DFT-r2SCAN predicts that an In atom (neighbours O at 2.06, 2.10, 2.14, 2.24, 2.51 and 2.54 Å; nearest metal Zn at 3.13 Å; 4.77 Å from the defect) at an O vacancy (charge +1; the missing O was bonded to 2 Ga and 1 Zn; nearest metals Zn at 1.8 Å, Ga at 1.8 Å, Ga at 2.8 Å, Ga at 3.7 Å and In at 3.9 Å) in low-density amorphous InGaZnO4 (5.24 g/cm³) (remark: a learned potential made the glass; this form is never the stable one in HSE06) has an atomic s spin population ρ_s in the PAW sphere of 0.003 electrons, a n_p↑ − n_p↓ within the atomic PAW sphere of 0.001 electrons and a d contribution to the atomic spin moment inside the PAW sphere of 0.001 electrons. DD-PBE0 on HSE06 geometries gives N_i in alpha-quartz SiO2 (P3221) (charge 0, spin 1/2, about C1 symmetry, nucleus: Si with 4 O at 1.61 to 1.62 Å, 2.74 Å from the atom with the most spin) (remark: the isotropic part lacks core polarization) a ²⁹Si Fermi contact term of 0.74 MHz and a b(²⁹Si) (A∥ = a + 2b) of -0.55 MHz. r2SCAN+rVV10 gives a free-standing (100) film of 6 cation layers cut from antipolar orthorhombic (Pbca) HfO2 (indexed on a 10.0 × 5.2 × 5.0 Å cell, with 1 × (O replaced by 2 Cl) on each face per 26 Å² cell) (remark: not checked against measurements; the k-mesh can miss a band edge) an E_vac − E_CBM(bulk) averaged over both faces of 4.11 eV. r2SCAN+rVV10 gives pyridine adsorbed on Si(111), with one CH3 on each top Si atom (adsorbed as the whole molecule, 0.87 per square nanometre) a shortest nonbonded C···H distance between adsorbate C and surface H of 2.88 angstrom. optB88-vdW//r2SCAN+rVV10 gives the reaction Hf(NEtMe)4 → Hf(NEtMe)3* + NEtMe* (Hf(NEtMe)4 = tetrakis(ethylmethylamido)hafnium) at a full inhibitor layer of 3-hexyne (bound by hexyne → C6H9* + ½ H2; 3.2 per nm²) on Ru (0001), bare (1.57 nm² surface unit cell) (remark: not checked against measurements; from a constrained structure, not a true saddle; the inhibitors move aside, over an unknown barrier) a ΔE‡ relative to the separated reactants of 3.71 eV, a ΔE‡ (from the adsorbed state) of 4.77 eV and an inhibitor-induced shift in transition-state energy (inhibited minus uninhibited surface, each at its best site) of 6.02 eV.